{"formula": "Si3N4", "sg": "P63/m", "case": "In migration by the interstitial mechanism, β-phase, charge +1", "xc": "r2SCAN meta-GGA", "migration barrier (along [0 0 1]) [eV]": 0.05}
{"formula": "4H-SiC", "case": "Sb hopping between interstitial positions, q = +3", "xc": "HSE06 hybrid DFT", "remark": "this method missed its lab check", "migration barrier (within the (0 0 1) plane) [eV]": 3.90}